Computed values

Compound  Space group  System  Functional  Theoretical bandgap [eV]
AlInPSb  #160  (11-20) surface plane, film 8.4 angstroms in thickness  LDA  0.87